Simulation summary

C18H16O3 (P-1) was studied in r²SCAN+rVV10 shifted to the HSE06 gap, where its principal refractive index at 589 nm (38° from a) equals 1.61, its index of refraction at 28° to the b-axis for a wavelength of 589 nm equals 1.90 and its principal refractive index at 589 nm (axis nearly normal to the ab plane) equals 1.93. Within r²SCAN+rVV10 shifted to the HSE06 gap, Ga3In2As3S3 (Pmm2, No. 25) is found to have an index of refraction for a-polarized light (589 nm) of 3.13, a refractive index n along [010] at λ = 589 nm of 3.14 and a refractive index nc at 589 nm of 3.21. Cu2CeP2 (P-3m1, No. 164) was studied in r²SCAN shifted to the HSE06 gap, where its ordinary refractive index at 589 nm equals 4.97 and its refractive index nc at 589 nm equals 5.89. Within r²SCAN shifted to the HSE06 gap, Na2CsBN2 (I4/mmm, No. 139) is found to have an ordinary refractive index at 589 nm of 1.86 and a refractive index nc at 589 nm of 2.02. Cd2CaAs2 (P-3m1, No. 164) was studied in r²SCAN shifted to the HSE06 gap, where its ordinary refractive index at 589 nm equals 3.78 and its refractive index nc at 589 nm equals 3.82. Within r²SCAN+rVV10 shifted to the HSE06 gap, InBrF2 (C2/m, No. 12) is found to have a principal refractive index at 589 nm (40° from a) of 1.62, a refractive index n along [010] at λ = 589 nm of 1.76 and a RI at 589 nm (48° from the c axis) of 1.83. NiMg2Na2H6 (Pnma, No. 62) was studied in r²SCAN shifted to the HSE06 gap, where its index of refraction for a-polarized light (589 nm) equals 2.24, its refractive index n along [010] at λ = 589 nm equals 2.44 and its refractive index nc at 589 nm equals 2.10. Within r²SCAN shifted to the HSE06 gap, Rb2BaPt2C8N8 (P4/mmm, No. 123) is found to have an ordinary refractive index at 589 nm of 1.84 and a refractive index nc at 589 nm of 1.87. W2Ba6ON6 (R-3, No. 148) was studied in r²SCAN shifted to the HSE06 gap, where its ordinary refractive index at 589 nm equals 2.48 and its refractive index nc at 589 nm equals 2.08. YDyS2Br2 (Pmm2, No. 25) was studied in r²SCAN+rVV10 shifted to the HSE06 gap, where its index of refraction for a-polarized light (589 nm) equals 2.21, its refractive index n along [010] at λ = 589 nm equals 2.26 and its refractive index nc at 589 nm equals 2.11. Within r²SCAN+U shifted to the HSE06 gap, MnMgF5 (P-1, No. 2) is found to have a RI at 589 nm (48° from the c axis) of 1.42, a principal refractive index at 589 nm (51° from a) of 1.51 and a principal refractive index at 589 nm (44° from a) of 1.52. C10H10BrNS (P-1, No. 2) was studied in r²SCAN+rVV10 shifted to the HSE06 gap, where its principal refractive index at 589 nm (19° from a) equals 1.64, its RI at 589 nm (6° from the c axis) equals 1.98 and its index of refraction at 43° to the b-axis for a wavelength of 589 nm equals 2.10.